DFT results

trigonal WTaS3Se (No. 156)
functional: r²SCAN+rVV10
remark: doubtful: it includes the strain energy of another functional's geometry
E_form: -0.99 eV per atom

monoclinic HfAg2Br2Cl4 (No. 12)
functional: r²SCAN+D3(BJ)
E_form: -1.41 eV per atom

tetragonal GaCs4I5 (No. 79)
functional: SG4
remark: doubtful: it includes the strain energy of another functional's geometry
E_form: -1.33 eV per atom

trigonal Mn3VGe2C2 (No. 156)
functional: DFT-r2SCAN
E_form: -0.21 eV per atom

Ba2LaTaO6 (R-3)
functional: rev-vdW-DF2
remark: doubtful: it includes the strain energy of another functional's geometry
E_form: -3.35 eV per atom

tetragonal InGa3Ba (No. 107)
functional: DFT (LDA)
E_form: -0.49 eV per atom

Ga2AlAs3 (Cmc21)
functional: DFT-r2SCAN
E_form: -0.51 eV per atom

HgSnGaF6 (P3)
functional: r²SCAN+rVV10
E_form: -2.26 eV per atom

monoclinic MgSiP2 (No. 8)
functional: optB88-vdW
remark: doubtful: it includes the strain energy of another functional's geometry
E_form: -0.43 eV per atom

hexagonal In2Ag3Ge (No. 191)
functional: DFT (LDA)
E_form: 0.13 eV per atom

monoclinic HgCd2Se2S (No. 8)
functional: DFT-PBEsol
E_form: -0.46 eV per atom

cubic InScCaMg (No. 216)
functional: DFT-PBEsol
E_form: -0.28 eV per atom

tetragonal Al4InPt5 (No. 123)
functional: DFT-r2SCAN
E_form: -0.90 eV per atom

tetragonal Ti2LaSrO6 (No. 121)
functional: DFT-r2SCAN
E_form: -3.52 eV per atom

monoclinic Au2ThK2Te4 (No. 12)
functional: DFT-r2SCAN
E_form: -1.02 eV per atom

monoclinic Na3KN4Cl2 (No. 8)
functional: PET-MAD-S 1.6 (machine-learned potential)
E_form: -0.92 eV per atom

monoclinic RbCs5Cl2Br4 (No. 12)
functional: DFT-PBEsol
E_form: -1.93 eV per atom

orthorhombic LaInSiSn (No. 47)
functional: DFT-PBEsol
E_form: -0.45 eV per atom

tetragonal K2Cs2OBr2 (No. 139)
functional: DFT-HSE06
E_form: -1.57 eV per atom

Hf2Ti2CN3 (P-3m1)
functional: OFR2
E_form: -1.59 eV per atom

trigonal Ga3Fe2 (No. 164)
functional: DFT-HSE06
E_form: -0.08 eV per atom

AgIn2AsSe2 (I-4m2)
functional: DFT (LDA)
E_form: -0.30 eV per atom

rhombohedral Zn3CdS2Se2 (No. 160)
functional: r²SCAN+rVV10
E_form: -0.85 eV per atom

hexagonal Sr3Si5 (No. 189)
functional: PET-OMAD-S (machine-learned potential)
E_form: -0.44 eV per atom